DFT results

| compound | symmetry | case | method | result |
|---|---|---|---|---|
| Tl2Ba3I8 | C2 | - | r²SCAN+rVV10 | compression modulus 19 GPa |
| AgO2 | P4_2/mnm | - | r2SCAN meta-GGA | calculated density 6.69 g/cm3; formation energy ΔE_cp relative to the most competing phases 383 meV per atom; cohesive energy of the solid 2.58 eV/atom; electronic DOS g(E_F) 0.35 per eV per atom |
| La2InAlH12 | R-3 | - | r2SCAN meta-GGA | net spin moment 0.00 μB/atom |
| Ag2MnHfS4 | Cm | - | the learned potential PET-OMATPES, at its own relaxed structure and not DFT's | V_0 (MLIP-relaxed structure) 20.56 A^3/atom; MLIP formation energy (MLIP-relaxed structures) -0.985 eV/atom; MLIP energy above competing phases (MLIP-relaxed structures) 10 meV per atom |
| Cs2NaRhCl6 | Fm-3m | - | r²SCAN+rVV10 | ΔH_f -1.80 eV/atom |
| Y3Pt2 | R-3 | - | r²SCAN, from the Fermi surface | ⟨ħω_p⟩ 1.82 eV |
| Li2BaZnAs2 | P2_1/c | - | HSE06 hybrid DFT | computed direct band gap 1.32 eV |
| Rb2SiP2 | Ibam | - | r²SCAN+rVV10 | computed direct band gap 2.08 eV |
| Sr14Sn3As12 | R3 | - | r²SCAN+rVV10 | calculated density 4.85 g/cm3; formation energy ΔE_cp relative to the most competing phases -23 meV per atom; cohesive energy of the solid 3.80 eV/atom |
| Ag2ZnSnO4 | Pna21 | - | r²SCAN+rVV10 | ΔH_f -1.04 eV/atom |
| Rb2K5CaH4 | P4/mmm | - | r2SCAN meta-GGA | ΔH_f -0.22 eV/atom |
| SnSeS | P-3m1 | temperature: 300 | Boltzmann equation in r²SCAN+rVV10 | κ_l,avg (300 K, phonon BTE, r2SCAN) 7.47 W/(m·K); smallest eigenvalue of the κ_L tensor at 300 K (r2SCAN-BTE) 0.69 W/(m·K); κ_lat anisotropy (most conductive over least conductive direction) at T = 300 K in r2SCAN with a dispersion correction 15.8; mean relative phonon linewidth at 300 K (dispersion-corrected r2SCAN) 1.9 %; relative coherence contribution to the lattice thermal conductivity at 300 K (BTE, r2SCAN) 2 % |